Crystal & Case & Functional & Remark & Result \\
\hline
pristine cobalt (0001) substrate & surface Co atom (bonded to H and 9 Co, and to Si of the adsorbate; 0.1 Å above the adsorbate-free surface's top heavy atom; one of 4 alike) beside intact adsorbed Si2H6, coverage 1.19 per nm² & PBEsol ΔSCF on r2SCAN+rVV10 geometries & its lab check passed, but had no case like this; partly dissociated, with a bond stretched by over 18%; its calibration, in a metal, may not carry over; at best metastable, as a reacted form is lower; about the mean of a spin-split line & Co 2p3/2 binding energy (referenced to the Fermi level, calibrated to one measured line) 778.37 eV \\
hydroxylated (0001) surface of α-Al2O3 with a bridging OH density of 15.3 nm⁻² & Co atom (in a molecule with no bond to the surface; bonded to 5 C and Co; one of 2 alike) of intact adsorbed dicobalt hexacarbonyl tert-butylacetylene, coverage 0.73 per nm² & r2SCAN ΔSCF on r2SCAN+rVV10 geometries & its lab check passed, but had no case like this; its calibration, in a metal, may not carry over; less sure for a transition metal in a compound & binding energy Eb of the cobalt 2p3/2 level with respect to the vacuum level of the surface without adsorbates (calibrated to one measured line) 785.96 eV \\
bare monoclinic ZrO2(-111) & Co atom (in C12H10Co2O6; bonded to 6 C and Co) of reacted dicobalt hexacarbonyl tert-butylacetylene (rearranged), coverage 0.75 per nm² & HSE06 ΔSCF on r2SCAN+rVV10 geometries & its lab check passed, but had no case like this; its calibration, in a metal, may not carry over; other products may be lower; less sure for a transition metal in a compound & binding energy Eb of the cobalt 2p3/2 level with respect to the vacuum level of the surface without adsorbates (calibrated to one measured line) 786.30 eV \\
bare CoSi2(111), ending in a Si-Co-Si trilayer & surface Co atom (bonded to 7 Si, and to Ru of the adsorbate; 0.7 Å below the adsorbate-free surface's top heavy atom) beside intact adsorbed RuO4, coverage 0.91 per nm² & RPBE ΔSCF on r2SCAN+rVV10 geometries & its lab check passed, but had no case like this; partly dissociated, with a bond stretched by over 18%; may be in another magnetic state; its calibration, in a metal, may not carry over; at best metastable, as a reacted form is lower; a bond of the surface opens & Co 2p3/2 binding energy (referenced to the Fermi level, calibrated to one measured line) 778.38 eV \\